Computed values

| compound | system | theory | remark | result |
|---|---|---|---|---|
| bare ruthenium(0001) | bis(ethylcyclopentadienyl)ruthenium adsorbed on a full inhibitor layer of 1,3-diisopropylimidazol-2-ylidene (bound by IiPr → C9H15N2* + ½ H2; 1.9 per nm²), 1.57 nm² cell | transition-state theory on optB88-vdW//r²SCAN+rVV10 | not checked against measurements; with estimated vibrations | Arrhenius parameter E_a of molecular desorption at 250 °C 0.78 eV; log10 of the rate constant for non-dissociative desorption in s⁻¹ at 150 °C 9.0; log10 of the rate constant for non-dissociative desorption in s⁻¹ at 250 °C 10.8; log10 of the rate constant for non-dissociative desorption in s⁻¹ at 350 °C 11.9 |
| bare tungsten(110) | tris(dimethylamino)silane adsorbed on a full inhibitor layer of aniline (bound by aniline → C6H6N* + ½ H2; 2.7 per nm²), 1.48 nm² cell | transition-state theory on rev-vdW-DF2//r²SCAN+rVV10 | not checked against measurements; with estimated vibrations | Arrhenius parameter E_a of molecular desorption at 250 °C 0.62 eV; log10 of the rate constant for non-dissociative desorption in s⁻¹ at 150 °C 11.0; log10 of the rate constant for non-dissociative desorption in s⁻¹ at 250 °C 12.4 |
| amorphous HfO₂ with 6.7×10¹⁴ OH/cm² | trimethylindium adsorbed on a full inhibitor layer of aniline (bound by aniline + OH* → C6H6N* + H2O; 4.2 per nm²), less one molecule per cell,, 1.19 nm² cell | transition-state theory on r²SCAN+rVV10 | not checked against measurements; one patch of a glass that a learned potential made; with estimated vibrations | Arrhenius parameter E_a of molecular desorption at 250 °C 0.70 eV; log10 of the attempt frequency for molecular desorption in s⁻¹ at 250 °C 16.3; log10 of the rate constant for non-dissociative desorption in s⁻¹ at 150 °C 8.0; log10 of the rate constant for non-dissociative desorption in s⁻¹ at 250 °C 9.6; log10 of the rate constant for non-dissociative desorption in s⁻¹ at 350 °C 10.7 |
| TiN(111), with a full layer of O in the places of the next N, and H on one O in three | bis(acetylacetonato)dicarbonylruthenium adsorbed, 1.62 nm² cell | transition-state theory on r²SCAN+rVV10 | not checked against measurements | Arrhenius parameter E_a of molecular desorption at 250 °C 1.00 eV; log10 of the attempt frequency for molecular desorption in s⁻¹ at 250 °C 21.5; log10 of the rate constant for non-dissociative desorption in s⁻¹ at 150 °C 9.7; log10 of the rate constant for non-dissociative desorption in s⁻¹ at 250 °C 11.9 |
| α-cristobalite SiO₂(101) surface with a single-silanol density of 4.9 nm⁻² | Mo(CO)6 adsorbed, 1.63 nm² cell | transition-state theory on optB88-vdW//r²SCAN+rVV10 | not checked against measurements | Arrhenius parameter E_a of molecular desorption at 250 °C 0.55 eV; log10 of the rate constant for non-dissociative desorption in s⁻¹ at 150 °C 10.0; log10 of the rate constant for non-dissociative desorption in s⁻¹ at 250 °C 11.3; log10 of the rate constant for non-dissociative desorption in s⁻¹ at 350 °C 12.2; log10 of the rate constant for non-dissociative desorption in s⁻¹ at 450 °C 12.7 |
| bare Cu(111) | bis(ethylcyclopentadienyl)ruthenium adsorbed on a full inhibitor layer of thiophene (bound by thiophene → C4H3S* + ½ H2; 4.7 per nm²), 1.48 nm² cell | transition-state theory on r²SCAN+rVV10 | not checked against measurements; with estimated vibrations | Arrhenius parameter E_a of molecular desorption at 250 °C 0.72 eV; log10 of the attempt frequency for molecular desorption in s⁻¹ at 250 °C 18.2; log10 of the rate constant for non-dissociative desorption in s⁻¹ at 150 °C 9.6; log10 of the rate constant for non-dissociative desorption in s⁻¹ at 250 °C 11.3; log10 of the rate constant for non-dissociative desorption in s⁻¹ at 350 °C 12.4 |